According to DFT-r2SCAN, LaCu3Ni4O12 [Im-3] has a net magnetic moment of 0.20 μB/atom.
According to r²SCAN+rVV10, Rb2TcNCl5 [I4/mmm] has a net magnetic moment of 0.00 μB/atom.
According to DFT-r2SCAN, MoReC [P63mc] has a net magnetic moment of 0.00 μB/atom.
According to DFT-r2SCAN, SiP2O7 [P63/m] has a net magnetic moment of 0.00 μB/atom.
At the r²SCAN+rVV10 level, LiCdI3 [R3m] shows a net magnetic moment of 0.00 μB/atom.
At the DFT-r2SCAN level, AgCdVO4 [Cmcm] shows a net magnetic moment of 0.00 μB/atom.
At the HSE06+D3 level, As2Se2S [P21/c] shows a net magnetic moment of 0.00 μB/atom.
According to DFT-PBE, rock-salt silicon monotelluride has a net magnetic moment of 0.00 μB/atom.
At the DFT-r2SCAN level, KNiSbO4 [Cm] shows a net magnetic moment of 0.00 μB/atom.
At the DFT-r2SCAN level, ZrRu3C [Pm-3m] shows a net magnetic moment of 0.00 μB/atom.
At the r²SCAN+rVV10 level, wurtz-stannite AgCd2GaSe4 shows a net magnetic moment of 0.00 μB/atom.
According to DFT-r2SCAN, Sc4OsCl4 [C2/c] has a net magnetic moment of 0.00 μB/atom.
According to HSEsol, NaBeP [P6_3/mmc] has a net magnetic moment of 0.00 μB/atom.
According to DFT-PBE, Ge5B2O7Te6 [C2] has a net magnetic moment of 0.00 μB/atom.
At the r²SCAN+U level, GaMoO3 [R3c] shows a net magnetic moment of 0.60 μB/atom.
At the DFT-r2SCAN level, Sc2MnGa6 [Fm-3m] shows a net magnetic moment of 0.27 μB/atom.
According to r²SCANh, Cu6B24S13 [F23] has a net magnetic moment of 0.00 μB/atom.
At the DFT-PBE level, Ni5Al3Si2 [P4/mmm] shows a net magnetic moment of 0.00 μB/atom.
At the DFT-PBE level, L12 Co3Pt shows a net magnetic moment of 1.43 μB/atom.
According to r²SCAN+rVV10, BaBiF6 [P1] has a net magnetic moment of 0.00 μB/atom.
At the DFT-r2SCAN level, NbCrH7 [C2/c] shows a net magnetic moment of 0.00 μB/atom.
At the DFT-r2SCAN level, LiFeH2 [P4/mmm] shows a net magnetic moment of 0.60 μB/atom.
At the DFT-r2SCAN level, ZrN2 [I4/mcm] shows a net magnetic moment of 0.00 μB/atom.
According to r²SCAN+rVV10, ZrSb [P6_3/mmc] has a net magnetic moment of 0.00 μB/atom.